| formula | symmetry | method | volume [Å³/atom] |
|---|---|---|---|
| Co₂MoTi₃Si₃ | Amm2, No. 38 | HSE06 | 13.3 |